Computed values

| formula | system | theory | remark | harmonic frequency [cm⁻¹] |
|---|---|---|---|---|
| α-cristobalite SiO2(101) with a single-silanol density of 4.9 nm⁻² | band of the bend of OH bonded to Ru and Si (one mode per cell) at the reacting site before the step O-Ru(C5H5)* + H2O → O-Ru(OH)* + CpH (earlier: RuCp2 binds at O-H and loses Cp as CpH), 1.6 nm² supercell | PBEsol | such values missed their lab check in r2SCAN+rVV10 | 939 |